Calculated properties

According to r²SCAN on r²SCAN+rVV10 geometries, an O atom (in ClMoO2; bonded to Mo; one of 2 alike) of the adsorbed product of the step Si-H* + MoO2Cl2 → Si-MoO2Cl* + HCl on H-terminated Si(100)-(2×1) (one H per dimer atom) (adsorbed at a surface density of 0.85 × 10¹⁴ per cm²) (remark: the product may have lower forms) has a Bader charge of O (ground state) of -0.82 e.
According to r²SCAN+rVV10, Gd-doped monoclinic Hf0.5Zr0.5O2 (P21/c) with Gd on 6.25% of cation sites and charge-compensating vacancies on 1.56% of O sites (coherent with the (001) plane of the polar phase at 0% biaxial strain, in its own most stable orientation, one SQS supercell (Hf15Zr15Gd2O63)) (remark: not checked against measurements) has a mean static permittivity (at fixed strain) of 18.2, a static permittivity normal to the film (at fixed strain, with its long axis along the film's normal and its twofold axis in the film's plane) of 15.6, a mean optical permittivity of 4.68, a lowest principal static permittivity (at fixed strain) of 15.3, a middle principal static permittivity (at fixed strain) of 19.4 and a highest principal static permittivity (at fixed strain) of 19.9.
According to transition-state theory on rev-vdW-DF2//r²SCAN+rVV10, the reaction O-H* + MoF6 → O-MoF5* + HF at a full inhibitor layer of acetic acid (bound by AcOH + OH* → C2H3O2* + H2O; 3.4 per nm²), less one molecule per cell, on a-SiO2 with a surface OH coverage of 4.1 per nm² (1.45 nm² supercell, gas pressure 10 Pa) (remark: not checked against measurements; one patch of a glass that a learned potential made; the slab has a lower form; with estimated vibrations) has a log10 of the net rate per site in s⁻¹, ignoring competing reactions (250 °C) of -6.0, a log10 of the net rate per site in s⁻¹, ignoring competing reactions (400 °C) of -4.6 and a log10 of the net rate per site in s⁻¹, ignoring competing reactions (550 °C) of -3.7.
At the DFT (LDA) level, Pca2₁ HfO2 with 6.25% Ce on the cation sites (coherent with the (111) plane of the polar phase at +1% biaxial strain, in its own most stable orientation, one SQS supercell (Hf30Ce2O64)) (remark: not checked against measurements) shows a shortest edge of the pseudocubic cell of 5.030 Å, a middle edge of the pseudocubic cell of 5.046 Å and a longest edge of the pseudocubic cell of 5.220 Å.
According to r²SCAN+rVV10, a freestanding (101)-oriented Hf0.5Zr0.5O2 thin film 6 cation layers thick, cut from the ferroelectric orthorhombic Pca2_1 phase (polar axis along c, alternating Hf and Zr planes, clean surfaces) (remark: not checked against measurements) has a polar displacement in the film's middle as a share of the bulk's (along the bulk's direction) of 46 %, a polar displacement of the cations relative to the anions in the film's middle (in-plane magnitude) of 0.142 Å and a polar displacement of the cations relative to the anions in the film's middle (toward the positive face) of 0.049 Å.
According to DFT (r2SCAN), a Zn atom (bonded to 4 O; 3.79 Å from the defect) at an O vacancy holding one H (charge -1; as H on metal; the missing O was bonded to 2 In and 2 Zn; nearest metals Zn at 2.0 Å, In at 2.1 Å, In at 2.3 Å, Zn at 2.4 Å and Ga at 2.7 Å) in amorphous In-Ga-Zn-O (In:Ga:Zn = 2:1:2) (remark: not checked against measurements; a learned potential made the glass; it may ionize in a larger cell; metals trap two of the electrons, and in HSE06 such forms are almost never as stable as charge +1; without the cell's charged background, about 0.2 eV higher per unit of positive charge; with the core hole its sign may differ) has an initial-state Zn 1s binding-energy shift (relative to its element's mean in the defect-free film) of 0.22 eV and an initial-state Zn 1s binding-energy shift (relative to the same atom without the defect) of 0.08 eV.
According to transition-state theory on rev-vdW-DF2//r²SCAN+rVV10 (no better than guessing on published processes), the initial uptake of tricarbonyl(trimethylenemethane)ruthenium after the inhibitor (dimethylamino)trimethylsilane (100 Pa; a full layer wherever it stays) on clean ruthenium (0001) versus OH-terminated amorphous HfO2 (6.7 OH/nm²) (gas-phase precursor at a pressure of 10 Pa) (remark: this method missed its lab check on sticking probabilities; first steps on ideal surfaces, not a film's selectivity; one patch of a glass that a learned potential made; the limits are for a further step that takes 1 s or no time; this approach missed its lab check on selectivity; uptake on HfO2 is rough; uptake on Ru(0001) is rough) has a lower limit of log10 of the uptake rate on Ru(0001) over that on HfO2 (150 °C) of 8.3, a lower limit of log10 of the uptake rate on Ru(0001) over that on HfO2 (250 °C) of 6.7, a upper limit of log10 of the uptake rate on Ru(0001) over that on HfO2 (150 °C) of 10.5 and a upper limit of log10 of the uptake rate on Ru(0001) over that on HfO2 (250 °C) of 10.9.
At the DFT (r2SCAN) level, Ti replacing C at the coherent twin interface with (111) twin plane in C [Fd-3m] (defect charge of 0) shows a Bader charge of Ti (on the site nearest the fault plane) of 1.61 e, a distance from Ti to its nearest atom (on the site nearest the fault plane) of 1.818 Å, a Bader charge of Ti (far from the fault) of 1.61 e, a distance from Ti to its nearest atom (far from the fault) of 1.833 Å and a relaxation volume (far from the fault) of 12.2 Å³.
According to PBEsol on r²SCAN geometries, Sn on Co's site in CoSi2 [Fm-3m] (remark: not checked against measurements) has a solution energy (against bulk Sn and bulk Co) of 4.06 eV.
According to r²SCAN+rVV10, H2O adsorbed on a full inhibitor layer of bis(dimethylamino)dimethylsilane (bound by SiMe2(NMe2)2 → SiC4H12N* + C2H6N*; 1.3 per nm²) on pristine W(110) (surface cell area 1.48 nm²) has a change in the cell's dipole moment on adsorption (positive if its positive end points outward) of 0.07 e Å, a change in work function on adsorption of -0.08 eV, a zero-point correction to the adsorption energy of 0.08 eV and a harmonic entropy of adsorption (250 °C, 1 bar) of -146 J/(mol K).
According to DFT (PBEsol), polar orthorhombic (space group No. 29) HfO2 co-substituted with Al (6.25% of cation sites) and Ce (3.12% of cation sites) plus compensating O-site vacancies (1.56% of O sites) (fully relaxed, single Hf29Al2CeO63 SQS) has a mean static permittivity (at fixed strain) of 24.1, a static permittivity along the long axis a (at fixed strain) of 20.5, a static permittivity along b (at fixed strain) of 26.0 and a static permittivity along the polar axis c (at fixed strain) of 25.7.
According to ωB97M-V/SMD//B3LYP-D4, the aqueous cleavage of the Si-O bond of SiF3-OB(OH)3⁻ (a cluster model of borosilicate glass) by water (+3 explicit H2O, pure H2O, associative) (remark: this method missed its lab check; no saddle was found, so a constrained structure stands in for it) has a Gibbs energy of the fourth transition state relative to the separated reactants (Si-O breaks, 25 °C) of 24.8 kJ/mol.